1. rhombohedral Pt$_3$PdTe$_8$ (space group R$\bar{3}$m, rhombohedral): r2SCAN+D3(BJ) formation energy -0.4 eV per atom
2. HfZr2Cu (space group P4/mmm): WC formation energy -0.1 eV per atom
3. hexagonal WRh$_3$ (space group P6$_3$/mmc, hexagonal): RPA@r2SCAN formation energy -0.3 eV per atom
4. SrNiGe3 (space group I4mm): PBEsol formation energy -0.5 eV per atom
5. IrCu (space group Pm-3m): PBEsol formation energy 0.3 eV per atom
6. trigonal MoW$_3$Se$_7$Te (space group P3m1, trigonal): HSE06+D3(BJ) (remark: doubtful: it includes the strain energy of another functional's geometry) formation energy -0.6 eV per atom
7. orthorhombic Mg$_4$SSe$_2$Te (space group Aem2, orthorhombic): PBEsol formation energy -1.1 eV per atom
8. monoclinic GeSn$_2$S$_4$Se$_2$ (space group C2/m, monoclinic): rev-vdW-DF2 formation energy -0.4 eV per atom